First-principles data

## MnAu3 (I4/mmm), (100) surface, 4.0 Å film
BEEF-vdW results
net magnetic moment: 1.11 μB/atom

## (110)-oriented VPd surface (Pnma), 9.8-Å-thick slab
MEAM (force field) results
surface energy: 2.43 J/m2

## (100)-oriented Ti2Ni2CuAl5 surface (P4/mbm), 17.4-Å-thick slab
DFT (r2SCAN) results
work function: 4.40 eV

## Y2GaTe (R-3m)
rev-vdW-DF2 results
density of states within about 0.2 eV of the Fermi level: 0.413 states/eV per atom
mean Fermi velocity: 5.179 10⁵ m/s

## Ta2GaC MAX phase (P63/mmc)
vdW-DF results
density of states within about 0.4 eV of the Fermi level: 0.363 states/eV per atom

## Pb4CdTe5 (C2/m), (100) surface, 11.6 Å film
r²SCAN-L results
electron affinity: 3.89 eV

## KTaO3 (C2/c), neutral Ta vacancy (V_Ta) (6-fold site), 40-atom host supercell, chemical potentials taken from the elemental phases
DFT (PBEsol) results
formation energy: 12.09 eV

## (11-20)-oriented MgCd2Hg2Te5 surface (R3m), 4.6-Å-thick slab
DFT (r2SCAN) results
computed band gap: 2.12 eV

## TaIr (Pmma)
optB88-vdW results
density of states within about 0.4 eV of the Fermi level: 0.779 states/eV per atom

## Hf3Zr2MnGaSb2 (Amm2)
hybrid DFT (HSE06) results
net magnetic moment: 0.41 μB/atom

## (111)-oriented CmPd3 surface (Pm-3m), 9.4-Å-thick slab
hybrid DFT (HSE06) results
remark: not the ground state
computed band gap: 0.00 eV

## Ba2TiSe4 (I4/mmm), (100) surface, 9.8 Å film
DFT (r2SCAN) results
computed band gap: 0.40 eV

## CaMg3F8 (Pm-3m)
DFT-LDA results
remark: doubtful: it includes the strain energy of another functional's geometry
energy of mixing from CaF2 and MgF2 in the Fm-3m structure: 35.44 meV/atom

## (110)-oriented CoAsO4 surface (Imma), 4.0-Å-thick slab
DFT (r2SCAN) results
ionization energy: 6.94 eV

## Mn7RuN8 (Fmmm), two dopants in close proximity
DFT (PBEsol) results
remark: not the ground state
density of states within about 0.4 eV of the Fermi level: 0.676 states/eV per atom
spin polarisation near the Fermi level: -12.93 %
net spin moment of the cell: 39.87 μB
largest spin moment on one atom: 2.576 μB
interaction energy of the pair (negative for attraction): -0.051 eV

## (110)-oriented NdN surface (Fm-3m), 3.5-Å-thick slab
DFT (PBEsol) results
ionization energy: 1.65 eV

## ScPt5Si (P4/mmm)
DFT (r2SCAN) results
lattice constant a: 3.951 Å
lattice constant c: 7.013 Å
density: 15.90 g/cm³
mean distance to the nearest neighbour: 2.553 Å
mean distance from Si to its 8 nearest neighbours: 2.457 Å

## TiFeCuAl (F-43m), (110) surface, 4.1 Å film
DFT-LDA results
remark: doubtful: it includes the strain energy of another functional's geometry
surface energy: 2.14 J/m2

## LaPtSbO6 (P312), neutral Pt vacancy (V_Pt), 54-atom host supercell, chemical potentials taken from the elemental phases
vdW-DF results
remark: doubtful: it includes the strain energy of another functional's geometry
formation energy: 5.81 eV

## Zn3Mo2O9 (P21/m), Te dopant on a Mo site (Te_Mo) (site 2 of 2), 1 out of 4
DFT (PBEsol) results
substitution energy: 5.05 eV

## NaLiMnBr2Cl2 (Pm)
DFT-LDA results
remark: doubtful: it includes the strain energy of another functional's geometry
energy of mixing from Li2MnBr2Cl2 and Na2MnBr2Cl2 in the Pmm2 structure: -1.944 meV/atom

## α-NaN3
B3LYP results
computed band gap: 5.64 eV

## Mg3Hf2TiN6 (C2/m)
hybrid DFT (HSE06) results
computed smallest direct gap: 2.019 eV

## SnGe2Si5 (P3m1), P substituting for Si (site 4 of 10), 1 in 30
DFT (r2SCAN) results
lattice constant a: 3.967 Å
lattice constant c: 26.23 Å
mean distance from the doped site to its 4 nearest neighbours: 2.382 Å
change in volume per atom: -0.289 %